- Chevrel phase ErMo₆S₈: r²SCAN formation energy -1.06 eV/atom
- Rb₄Np₃PuO₁₂ (Fmmm): r²SCAN formation energy -2.94 eV/atom
- Mn4Pd15Bi (P4/mmm): r²SCAN formation energy -0.34 eV/atom
- C₁₀H₁₆Br₂N₂O₂S (P1̄): r2SCAN+rVV10 formation energy -0.23 eV/atom
- RbPuF₄ (Pnma): r2SCAN+U formation energy -3.81 eV/atom
- ScTaNi4Al2 (P4/mmm): r²SCAN formation energy -0.57 eV/atom
- Sc₄Mn₂Cu₃C₃ (C2/c): r²SCAN formation energy -0.29 eV/atom
- CsC₂N₂I₃ (Pmmn): r2SCAN+rVV10 formation energy -0.03 eV/atom
- CoAl3 (Pnma): r²SCAN formation energy -0.35 eV/atom; vs observed: CoAl3 (phase not stated): formation enthalpy -0.395 eV/atom (298 K)
- Tl₂ScNpS₄ (P2/m): r2SCAN+rVV10 formation energy -1.53 eV/atom
- C₁₂H₁₄Cl₂ (P2₁/c): r2SCAN+rVV10 formation energy -0.09 eV/atom
- NbTe₂ (R3̄m): r2SCAN+rVV10 formation energy -0.54 eV/atom
- BaCu₂Se₃ (P2₁/m): r²SCAN formation energy -0.89 eV/atom
- C10H10F2O6 (P-1): r2SCAN+rVV10 formation energy -0.60 eV/atom
- C₂₈H₃₂ClCuN₈S₄ (I4̄): r2SCAN+rVV10 formation energy -0.10 eV/atom
- ZrNi₁₅Ge₄ (P4/mmm): r²SCAN formation energy -0.27 eV/atom
- C₁₀H₁₂N₂O₅ (P2₁): r2SCAN+rVV10 formation energy -0.41 eV/atom
- Sc4AuC2As (P-6m2): r²SCAN formation energy -0.85 eV/atom
- Y3Ga3Al2O12 (Ia-3d): r²SCAN formation energy -3.13 eV/atom
- TiIrAu (C2/m): r²SCAN formation energy -0.59 eV/atom
- ZrAsS (Immm): r²SCAN formation energy -1.42 eV/atom
- Mg₃Pd (P6₃/mmc): r²SCAN formation energy -0.39 eV/atom
- CaMnGe₂O₇ (C2): r2SCAN+U formation energy -2.15 eV/atom
- RhCu2Zn (I-4m2): r²SCAN formation energy -0.17 eV/atom